Simulation summary

crystal; space group; case; method; result
monoclinic Hf9Mg6N16 (24-1) surface; P2, No. 3; -; DFT (r2SCAN); surface energy σ 1.4 J/m^2
Na2BeSiSe4; Pc; -; DFT (r2SCAN); "mass density 3.53 g/cm³; E_hull (compound itself excluded from the hull) 41 meV/atom; cohesive energy 3.55 eV per atom"
orthorhombic Ca2SnSrTe4 (111) surface; Fmm2, No. 42; -; DFT (r2SCAN); surface energy σ 0.4 J/m^2
SrY3Si8CN13; P3; -; DFT (r2SCAN); "mass density 4.21 g/cm³; E_hull (compound itself excluded from the hull) 13 meV/atom; cohesive energy 6.10 eV per atom"
Mo2OS3; Cm; -; DFT (r2SCAN); formation enthalpy -1.2 eV per atom
NaCa3CoO6; C2/c; -; DFT (r2SCAN); magnetic moment per atom 0.2 Bohr magnetons per atom
triclinic Ag23As7AuBO32; P1, No. 1; -; DFT (r2SCAN); V/N 14 Å3/atom
cubic Ge3Ti4; I-43d, No. 220; -; DFT (PBEsol); K_0 138 GPa
MgCuGaSn3As6; P21; -; DFT (r2SCAN); V/N 26 Å3/atom
Nd2O3; P-3m1; (01-11) surface; the study of adsorption in HSE06 (starting from r2SCAN's structures); carbon adsorption energy calculated with the HSE06 hybrid functional 5.02 eV
tetragonal Ba3O5Sn; P4/mmm, No. 123; -; BEEF-vdW; mass density 6.14 g/cm³
Li3Nb6O11; P-3m1; -; DFT (r2SCAN); "elongation of the Wulff shape 1; flatness of the equilibrium crystal shape 2.36; fractional area of the dominant set of symmetry-equivalent faces on the Wulff polyhedron 56 %; average surface energy of the equilibrium crystal shape 0.65 J/m^2; formation energy ΔE_f for a 5 nm crystallite -2.435 eV per atom; proportion of the equilibrium crystal habit covered by {0001} faces 56 %"
Os3Ga2Sb5; I-43m; -; r2SCAN+rVV10; magnetic moment per atom 0.0 Bohr magnetons per atom
CoAl; Imma; (001) surface; DFT (r2SCAN); work function 4.9 eV
cubic BaHgTe2 (100) surface; Pa-3, No. 205; -; r2SCAN+rVV10; surface energy σ 0.3 J/m^2
monoclinic Cu2PaRbS4 (001) surface; C2/m, No. 12; -; DFT (r2SCAN); surface energy σ 0.2 J/m^2
cubic FeMnRh2 (110) surface; Fm-3m, No. 225; -; DFT (r2SCAN); surface energy σ 2.2 J/m^2
hexagonal Sb2Tm6Zn; P-62m, No. 189; face: (0 0 1); DFT (r2SCAN); proportion of the equilibrium crystal habit covered by {0001} faces 6 %
tetragonal B4Mo4Si; P-4m2, No. 115; -; DFT (r2SCAN); V/N 10 Å3/atom
Bi16GeSi11O47(O2); P1; -; hybrid DFT (HSE06); "calculated energy gap including spin-orbit interaction 4.62 eV; mass density 6.61 g/cm³; E_hull (compound itself excluded from the hull) 26 meV/atom"
monoclinic Pd5RhTe4; C2, No. 5; -; DFT (PBEsol); V/N 21 Å3/atom
MgRuSb; F-43m; -; DFT (r2SCAN); "mass density 6.90 g/cm³; E_hull (compound itself excluded from the hull) 201 meV/atom; cohesive energy 3.68 eV per atom; electronic density of states at the Fermi level N(E_F) 0.61 per eV per atom"
Ba35GdGe16O4; Pm; -; r2SCANh; calculated band gap 0.3 eV
rhombohedral Al6Cu7GaO14; R-3, No. 148; -; DFT (r2SCAN); K_0 186 GPa